GGA-PBEsol run on WLiNa₂O₃F₃ (space group R3) (remark: doubtful: the cell and its end members may not have kept one structure) finished: excess enthalpy over a mechanical mixture of R3 Na₃WO₃F₃ and R3 Li₃WO₃F₃ = 7.885 meV atom⁻¹